Simulation summary

## tetragonal Al3Cd4AgBa2 in P-4m2
r2SCAN meta-GGA results
mean atomic volume: 26.1 Å³/atom

## rhombohedral NbCu3S3Se in R3m
DD-PBE0 results
theoretical direct gap Eg,dir: 3.204 eV

## tetragonal In4AgHf5 in P4/mmm
r2SCAN meta-GGA results
electronic DOS in a window of about ±0.2 eV centered on the Fermi energy: 0.558 states/eV per atom

## orthorhombic ZnPd3 in Cmmm
GGA-PBEsol results
D_calc: 11.25 g/cm³
avg. NN distance rNN: 2.688 Å
lattice constant a: 5.546 Å
unit cell dimension b: 7.316 Å
c: 2.799 Å
average Zn-site bond length (12 nearest neighbors): 2.721 Å

## Heusler GaIr2Mn
MACE-MPA-0 (machine-learned potential) results
mean atomic volume: 14.1 Å³/atom

## tetragonal CrLaCl2F4 in I4/mmm, (001) biaxial strain, ε = +1%
GGA-PBEsol results
lattice constant a: 5.986 Å
c: 10.18 Å
D_calc: 3.076 g/cm³
avg. NN distance rNN: 2.067 Å
distance from chlorine to the closest atom in its first coordination shell: 2.314 Å
distance from Cl to its farthest first-shell neighbor: 2.314 Å

## monoclinic ordered Rh3Al2.5Ga1.5 in Pm
HSE06 hybrid DFT results
electronic DOS in a window of about ±0.4 eV centered on the Fermi energy: 0.358 states/eV per atom

## tetragonal ordered PbHgSe0.5Te1.5 in P-4m2
HSE06 hybrid DFT results
theoretical direct gap Eg,dir: 1.176 eV
harmonic average of the effective mass of holes over crystal directions: 0.441 m₀